- amorphous SiO2 with 4.1 OH per nm², band of the bend of OH bonded to Si (the 2nd highest in wavenumber of 3 such; one mode per cell) at the reacting site before the step O-H* + SiMe3(OMe) → O-SiMe2(OMe)* + CH4, 1.5 nm² cell: r²SCAN+rVV10 (remark: not checked against measurements; one small patch, and a learned potential made the glass) infrared intensity (per cell, field normal to the surface) 9.0 km/mol
- bare (0001)-oriented Ru, band of the rock of CH3 bonded to Ga (the lower in wavenumber of 2 such; 3 modes per cell) at the reacting site after the step GaMe3 → GaMe2* + Me*, cell covering 1.0 square nanometres: r²SCAN+rVV10 (remark: not checked against measurements; the product may have lower forms) infrared intensity (per cell, field normal to the surface) 0.4 km/mol
- β-Si3N4(0001) with 6.0 NH2 and 6.0 NH per nm², band of the antisymmetric N-H stretch of hydrogen-bonded NH2 bonded to Hf and Si (one mode per cell) at the reacting site after the step N-H* + HfCl4 → N-HfCl3* + HCl, 1.5 nm² cell: rev-vdW-DF2 (remark: not checked against measurements; the product may have lower forms) infrared intensity (per cell, field normal to the surface) 24 km/mol
- clean Si(111)-2×2 with adatoms, band of the bend of SiH bonded to three Si (2 modes per cell) at the reacting site after the step SiH2Cl2(g) → SiHCl2* + H* (at an adatom and the nearest rest atom (bare Si and bare Si)), cell covering 1.5 square nanometres: r²SCAN+rVV10 (remark: not checked against measurements; the product may have lower forms) infrared intensity (per cell, field normal to the surface) 0.0 km/mol
- hydroxylated (-111) surface of monoclinic HfO$_2$ with 2.3 terminal OH/nm² and 2.3 bridging OH/nm², band of the antisymmetric Mo-O stretch of O bonded to Hf and Mo (one mode per cell) at the reacting site after the step O-MoO2Cl* + H2O → O-MoO2(OH)* + HCl (earlier: MoO2Cl2 binds at O-H and loses Cl as HCl), cell covering 1.3 square nanometres: r²SCAN+rVV10 (remark: not checked against measurements; the product may have lower forms) infrared intensity (per cell, field normal to the surface) 2.1 km/mol